formula; system; theory; remark; lattice constant along the metal-oxygen chain axis [Å]; lattice constant along the halogen-bridged axis [Å]; thickness between its outer atomic planes [Å]; metal dimerization (long minus short metal-metal distance across the halogen bridges) [Å]; in-plane 2D polarization [pC/m]; effective charge of a metal atom over its polar displacement [e]
an NbOI2-type monolayer of NbOBr2; at +4% biaxial strain, relaxed from a polar start; r2SCAN+rVV10; not checked against measurements; 4.024; 7.279; 4.13; 1.077; 216; 8.4
monolayer NbOCl₂ in the NbOI₂ structure; after relaxation of an initially polar structure; DFT (LDA); not checked against measurements; 3.821; 6.590; 3.85; 0.776; 83; 10.7